crystal; space group; theory; remark; ΔH_mix relative to Ga2SbSe4 (I4/m) and Ga2SbTe4 (I4/m) [meV/atom]
monoclinic Ga2SbTe2Se2; Cm, No. 8; DFT (PBEsol); doubtful: the cell and its end members may not have kept one structure; 9.820